one Pd atom on a free-standing pristine MoS$_{2}$ monolayer with the trigonal prismatic 1H structure, where the adatom comes to rest; r²SCAN+rVV10; Bader charge of Pd: 0.22 e; atomic moment of palladium by Hirshfeld analysis: 0.00 μ_B; total magnetisation: 0 μ_B; nearest-neighbour Pd–S distance: 2.32 Å; nearest-neighbour Pd–Mo distance: 2.80 Å
titanium nitride (space group Fm$\bar{3}$m), Pd on Ti's site at the top of the slip by 1/2[1-10] on (110); r²SCAN; Bader charge on Pd at the site closest to the fault plane: 0.27 e; nearest-neighbour distance of Pd at the site closest to the fault plane: 2.007 Å; Bader charge on Pd in the bulk-like region far from the fault: 0.31 e; d$_{NN}$(Pd) far from the fault: 2.02 Å; ΔV$_{rel}$ at a site remote from the fault plane: 5.3 Å3